Calculated properties

CCSD(T) with measured sublimation enthalpies run on reaction Pt(acac)2(g) + 6 H2O(g) → Pt(s) + 10 CO(g) + 13 H2(g), acac: acetylacetonate finished: reaction enthalpy at 298 K = 9.65 eV
ωB97M(2) with measured sublimation enthalpies and rev-vdW-DF2's formation energy of the solid run on reaction Cu(hfac)(cod)(g) + 2 Al(C2H5)3(g) → CuAl2(s) + cod(g) + 3/5 CHCCHCCF2(g) + 6 C2H4(g) + 2 CO(g) + 1/2 H2(g) + 24/5 HF(g), cod: 1,5-cyclooctadiene, hfac: hexafluoroacetylacetonate (remark: the same calculation in ωB97M-V missed its lab check) finished: reaction enthalpy at 298 K = 6.38 eV
CCSD(T) with measured sublimation enthalpies and rev-vdW-DF2's formation energy of the solid run on reaction of gaseous Ru(CO)5 with 2 Al(C2H5)3(g) to give solid RuAl2, 6 C2H4(g), 5 CO(g) and 3 H2(g) finished: reaction enthalpy at 298 K = 4.35 eV
ωB97M(2) with measured sublimation enthalpies and rev-vdW-DF2's formation energy of the solid run on reaction Ni(CH2CHCH2)Cp(g) + SiCl4(g) + 3 H2(g) → NiSi(s) + CpH(g) + CH3CHCH2(g) + 4 HCl(g) (remark: the same calculation in ωB97M-V missed its lab check) finished: reaction enthalpy at 298 K = 2.36 eV
ωB97M-V with measured sublimation enthalpies and rev-vdW-DF2's formation energy of the solid run on the reaction 2 Ru(Me-amd)2(CO)2(g) + Si3H8(g) → Ru2Si3(s) + 4 CH3NCCH2(g) + 4 HCN(g) + 4 CO(g) + 10 H2(g), Me-amd: N,N'-dimethylacetamidinate (remark: this method missed its lab check) finished: reaction enthalpy at 298 K = 9.86 eV
ωB97M(2) with measured sublimation enthalpies run on reaction Cu(acac)2(g) + CH3CH2OH(g) → Cu(s) + 2 Hacac(g) + CH3CHO(g), Hacac: acetylacetone (enol), acac: acetylacetonate (remark: the same calculation in ωB97M-V missed its lab check) finished: reaction enthalpy at 298 K = -0.21 eV
ωB97M-V with measured sublimation enthalpies and rev-vdW-DF2's formation energy of the solid run on reaction 2 Ni(iPr-dad)2(g) + 9/2 [AlH(CH3)2]2(g) → Ni2Al3(s) + 6 AlH2(CH3)(g) + 12 CH3CCH(g) + 8 HCN(g) + 41/2 H2(g), iPr-dad: 1,4-diisopropyl-1,4-diazabutadiene (remark: this method missed its lab check) finished: reaction enthalpy at 298 K = 42.69 eV
ωB97M-V with measured sublimation enthalpies and rev-vdW-DF2's formation energy of the solid run on formation of solid Ti5Si3 via 5 TiI4(g) + 23 SiCl4(g) + 16 H2(g) → Ti5Si3(s) + 20 SiCl3I(g) + 32 HCl(g) (remark: this method missed its lab check) finished: reaction enthalpy at 298 K = 22.43 eV